formula	space group	functional	result
Al₄Ir₅Zr	P4/mmm	DFT-r2SCAN	DOS at the Fermi level (SOC included) 0.21 per eV per atom; E_coh (SOC) 6.20 eV atom⁻¹
SnAg₂La	Fm3̄m	DFT-r2SCAN	DOS at the Fermi level (SOC included) 0.43 per eV per atom
Np₃PdLi₄S₈	C2/m	DFT-r2SCAN	DOS at the Fermi level (SOC included) 0.43 per eV per atom
ThRb₆F₁₂	R3̄	DFT-r2SCAN	DOS at the Fermi level (SOC included) 0.78 per eV per atom
In₃Pt₂Y	P6/mmm	DFT-r2SCAN	DOS at the Fermi level (SOC included) 0.37 per eV per atom
InZnHfSc	P4mm	DFT-r2SCAN	DOS at the Fermi level (SOC included) 0.46 per eV per atom
TaHf₄C₅	I4/m	DFT-r2SCAN	DOS at the Fermi level (SOC included) 0.17 per eV per atom; E_coh (SOC) 8.00 eV atom⁻¹
Pt3GaSi2	P21/m	DFT-r2SCAN	DOS at the Fermi level (SOC included) 0.23 per eV per atom
Ga₅PtY	P4/mmm	DFT-r2SCAN	DOS at the Fermi level (SOC included) 0.35 per eV per atom
ZrSnSe4	P2/m	r2SCAN+rVV10	DOS at the Fermi level (SOC included) 0.15 per eV per atom
CaHfZrIr2	I-4m2	DFT-r2SCAN	DOS at the Fermi level (SOC included) 0.63 per eV per atom; E_coh (SOC) 6.10 eV atom⁻¹
AmCu₂Ba₂TlO₇	Pmm2	DFT-r2SCAN	DOS at the Fermi level (SOC included) 0.29 per eV per atom
Ni5AuZn6	Cmmm	DFT-r2SCAN	DOS at the Fermi level (SOC included) 0.26 per eV per atom
Au₂RhCa₆	P6̄2m	DFT-r2SCAN	DOS at the Fermi level (SOC included) 0.37 per eV per atom
CoFeTi₂Sb₂	R3m	DFT-r2SCAN	DOS at the Fermi level (SOC included) 0.43 per eV per atom
ZrNi4Sb	F-43m	DFT-r2SCAN	DOS at the Fermi level (SOC included) 0.20 per eV per atom